First-principles data

Calculations on the Fe–B complex (Fe_Ga–B_Ga) in gallium mononitride (charge 0, C1 symmetry, local vibrational mode: the highest of 7) with r2SCAN (remark: may lie within the host's longitudinal optical band) yield a share of the mode's kinetic energy (on the defect's B) of 0.37, a share of the mode's kinetic energy (on an N 1.68 Å from the defect's B) of 0.13, a share of the mode's kinetic energy (on an N 1.66 Å from the defect's B) of 0.11, a share of the mode's kinetic energy (on an N 1.67 Å from the defect's B) of 0.11 and an angle of the motion from the c axis (for the defect's B) of 73 degrees.